Simulation summary

orthorhombic NO2ClF6 in Cmmm, no. 65 by BSE on r2SCAN => linear dichroism in O K-edge XAS 11.645 Mb, redshift of the first oxygen K-edge peak from the conduction band onset by the Bethe-Salpeter equation 7.4 eV
(HF)2(OF2) in Cm by BSE on r2SCAN => linear dichroism in O K-edge XAS 24.336 Mb, redshift of the first oxygen K-edge peak from the conduction band onset by the Bethe-Salpeter equation 9.6 eV
alpha-LiIO3 by BSE on r2SCAN => linear dichroism in O K-edge XAS 1.266 Mb, redshift of the first oxygen K-edge peak from the conduction band onset by the Bethe-Salpeter equation 2.6 eV
rhombohedral Na2NO3I in R32, no. 155 by BSE on r2SCAN => linear dichroism in O K-edge XAS 7.188 Mb, redshift of the first oxygen K-edge peak from the conduction band onset by the Bethe-Salpeter equation 5.1 eV
orthorhombic ClO2SbF6 in Cmm2, no. 35 by BSE on r2SCAN => linear dichroism in O K-edge XAS 10.412 Mb, redshift of the first oxygen K-edge peak from the conduction band onset by the Bethe-Salpeter equation 5.8 eV
H2SeO4 in P-4 by BSE on r2SCAN => linear dichroism in O K-edge XAS 0.926 Mb, redshift of the first oxygen K-edge peak from the conduction band onset by the Bethe-Salpeter equation 3.7 eV